First-principles data

Q: What does rVV10 give for the Bi_Sn defect (site 4 of 7) in MgSn7O8 (I4mm) (site fraction 1/14)?
A: The calculated widest gap near the Fermi level is 0.363 eV and the calculated gap between filled and empty levels is 0.000 eV.